Calculated properties

DFT (r2SCAN) gives MnFe2Ni9 [P-3m1] a net spin moment of 1.36 μB/atom. DFT (PBEsol) predicts that rhombohedral AgGaS$_{2}$ [R$\bar{3}$m, No. 166] has a net spin moment of 0.00 μB/atom. DFT (r2SCAN) predicts that tetragonal BaSrCu$_{2}$S$_{3}$ [I4mm, No. 107] has a net spin moment of 0.00 μB/atom. DFT (r2SCAN) gives triclinic Pd$_{7}$In$_{5}$ [P$\bar{1}$, No. 2] a net spin moment of 0.00 μB/atom. DFT (r2SCAN) gives trigonal La$_{3}$Hf$_{4}$N$_{4}$ [P$\bar{3}$m1, No. 164] (remark: the magnetic order is undecided) a net spin moment of 0.01 μB/atom. r2SCAN+U gives ZnMnO2 [I-42m] a net spin moment of 0.00 μB/atom. DFT (r2SCAN) predicts that orthorhombic Pd$_{9}$Te [Cmmm, No. 65] (remark: the magnetic order is undecided) has a net spin moment of 0.00 μB/atom. DFT (r2SCAN) predicts that triclinic SrScCoRuAg [P$\bar{1}$, No. 2] (remark: the magnetic order is undecided) has a net spin moment of 0.42 μB/atom. r2SCAN+rVV10 gives NiSb2Te5 [R-3] a net spin moment of 0.00 μB/atom. r2SCAN+U gives MgVO3 [Imma] (remark: the magnetic order is undecided) a net spin moment of 0.20 μB/atom. DFT (r2SCAN) predicts that AlO(NO3) [P21] has a net spin moment of 0.00 μB/atom. r2SCAN+rVV10 gives monoclinic NiSe$_{4}$ [C2/c, No. 15] (remark: the magnetic order is undecided) a net spin moment of 0.00 μB/atom. DFT (r2SCAN) predicts that tetragonal GdAlO$_{2}$ [P4/mmm, No. 123] has a net spin moment of 0.00 μB/atom. DFT (r2SCAN) predicts that Cu2V2O7 [Fdd2] has a net spin moment of 0.00 μB/atom. DFT (r2SCAN) gives triclinic MgNb [P$\bar{1}$, No. 2] a net spin moment of 0.00 μB/atom. r2SCAN+rVV10 gives monoclinic ordered Hg$_{0.5}$Zn$_{0.5}$Sb [P2$_{1}$/m, No. 11] a net spin moment of 0.00 μB/atom. r2SCAN+U gives hexagonal MnHfO$_{3}$ [P6$_{3}$cm, No. 185] (remark: the magnetic order is undecided) a net spin moment of 0.33 μB/atom. r2SCAN+rVV10 predicts that orthorhombic YF$_{3}$ [Cmcm, No. 63] has a net spin moment of 0.00 μB/atom. r2SCAN+U predicts that CoRuO2(BO3) [P-3] (remark: the magnetic order is undecided) has a net spin moment of 0.00 μB/atom. r2SCAN+rVV10 gives monoclinic HgZn$_{2}$O$_{3}$ [C2/c, No. 15] a net spin moment of 0.00 μB/atom. DFT (r2SCAN) predicts that Nb3C [I4/mmm] has a net spin moment of 0.00 μB/atom. DFT (r2SCAN) gives tetragonal Ni$_{2}$AlZr$_{2}$N$_{5}$ [I4/mmm, No. 139] a net spin moment of 0.00 μB/atom. r2SCAN+U+rVV10 gives triclinic AuVCl$_{6}$ [P$\bar{1}$, No. 2] a net spin moment of 0.00 μB/atom. DFT (r2SCAN) gives Cu2Mg2O3 [P4/mmm] a net spin moment of 0.00 μB/atom.